First-principles data

HSE06 gives W in an interstitial position ($\mathrm{W_{i}}$) in m-hafnium oxide (charge +1, spin 1/2, about C1 symmetry, nucleus: O with 1 W at 2.10 Å and 3 Hf at 2.10 to 2.19 Å, 2.1 Å from the atom with the most spin, mean of 2 alike) a smallest-magnitude principal value of the ¹⁷O hyperfine tensor of 1.96 MHz, a ¹⁷O principal hyperfine coupling constant (middle by magnitude) of 3.79 MHz, a ¹⁷O principal hyperfine coupling constant (largest in magnitude) of -7.20 MHz and a core-polarisation term of the isotropic ¹⁷O HFCC of 1.25 MHz. HSE06 gives a Zn-on-Ga antisite defect adjacent to H in an interstitial position ($\mathrm{Zn_{Ga}}$–$\mathrm{H_{i}}$) in IGZO in P2/m, #10 (Ga and Zn ordered in rows, charge +1, spin 1/2, about C1 symmetry, nucleus: O with 1 Zn at 1.97 Å and 3 In at 2.17 to 2.19 Å, 2.88 Å from the atom with the most spin) a smallest-magnitude principal value of the ¹⁷O hyperfine tensor of 3.52 MHz, a ¹⁷O principal hyperfine coupling constant (middle by magnitude) of 3.64 MHz, a ¹⁷O principal hyperfine coupling constant (largest in magnitude) of -23.1 MHz and a core-polarisation term of the isotropic ¹⁷O HFCC of 7.59 MHz. HSE06 gives C at the Si position adjacent to Ge at the Si position (CSi–GeSi) in quartz (silica) in P3$_2$21, #154 (charge +1, spin 1/2, about C1 symmetry, nucleus: O with 2 Si at 1.60 to 1.62 Å, 2.57 Å from the atom with the most spin) a smallest-magnitude principal value of the ¹⁷O hyperfine tensor of 6.94 MHz, a ¹⁷O principal hyperfine coupling constant (middle by magnitude) of 6.97 MHz, a ¹⁷O principal hyperfine coupling constant (largest in magnitude) of -22.4 MHz and a core-polarisation term of the isotropic ¹⁷O HFCC of 7.90 MHz. HSE06 predicts that Fe in an interstitial position ($\mathrm{Fe_{i}}$) in α-alumina (charge +3, spin 1/2, about Ci symmetry, nucleus: O with 1 Fe at 1.88 Å and 4 Al at 1.91 to 2.16 Å, 1.88 Å from the atom with the most spin, mean of 2 alike) has a smallest-magnitude principal value of the ¹⁷O hyperfine tensor of 2.95 MHz, a ¹⁷O principal hyperfine coupling constant (middle by magnitude) of 7.70 MHz, a ¹⁷O principal hyperfine coupling constant (largest in magnitude) of -9.91 MHz and a core-polarisation term of the isotropic ¹⁷O HFCC of 1.00 MHz. HSE06 gives a Zn monovacancy (VZn) in B4 zinc oxide (charge 0, spin 1, about Cs symmetry, nucleus: O with 4 Zn at 1.96 to 1.98 Å, 3.02 Å from the atom with the most spin, mean of 2 alike) a smallest-magnitude principal value of the ¹⁷O hyperfine tensor of 0.84 MHz, a ¹⁷O principal hyperfine coupling constant (middle by magnitude) of 0.91 MHz, a ¹⁷O principal hyperfine coupling constant (largest in magnitude) of -7.10 MHz and a core-polarisation term of the isotropic ¹⁷O HFCC of 2.19 MHz. HSE06 predicts that Al at the Hf position adjacent to an O monovacancy (AlHf–VO) in ordered Hf$_{0.5}$Zr$_{0.5}$O$_2$ in Pc, #7 (polar orthorhombic phase, Hf and Zr in alternate (001) planes, charge +2, spin 1/2, on the O site with 2 Hf and 2 Zr at a mean 2.19 Å, about C1 symmetry, nucleus: O with 1 Al at 1.94 Å, 1 Zr at 2.36 Å and 1 Hf at 2.50 Å, with the most spin) has a smallest-magnitude principal value of the ¹⁷O hyperfine tensor of 68.5 MHz, a ¹⁷O principal hyperfine coupling constant (middle by magnitude) of 69.3 MHz, a ¹⁷O principal hyperfine coupling constant (largest in magnitude) of -280 MHz and a core-polarisation term of the isotropic ¹⁷O HFCC of 100 MHz. HSE06 gives N on O's site next to interstitial H in monoclinic ZrO2 in P21/c (charge +1, spin 1/2, on the O site with 3 Zr at a mean 2.09 Å, about C1 symmetry, nucleus: O with 3 Zr at 2.07 to 2.15 Å, 2.67 Å from the atom with the most spin) (remark: this charge is never the stable one) a smallest-magnitude principal value of the ¹⁷O hyperfine tensor of -0.04 MHz, a ¹⁷O principal hyperfine coupling constant (middle by magnitude) of -0.12 MHz, a ¹⁷O principal hyperfine coupling constant (largest in magnitude) of -9.61 MHz and a core-polarisation term of the isotropic ¹⁷O HFCC of 2.48 MHz.